We ran r²SCAN on the (110) surface of ZrTaCo4 (space group F-43m) and found that its E_surf is 2.57 J/m^2.
When Ta2BSe2 (space group R-3m) is calculated with r²SCAN+rVV10, the volume per atom is 17.8 Å³/atom.
We ran r²SCAN+rVV10 on La4Ir9B2 (space group P-3m1) and found that its shear modulus is 85 GPa and its E is 224 GPa.
When Nb2Ni5Pd (space group P21/m) is calculated with r²SCAN, the density ρ is 9.60 g cm⁻³, the energy relative to competing phases is 39 meV per atom, the cohesive energy per atom is 5.30 eV atom⁻¹ and the DOS at EF is 0.62 per eV per atom.